First-principles data

Compound & Symmetry & Functional & Calculated VBM–CBM gap [eV] \\
\hline
Ca7UGe8 & Cmm2, no. 35 & r2SCAN & 0.00 \\
Si2O3(OH)2·2H2O & Cc & DD-r2SCANH & 10.80 \\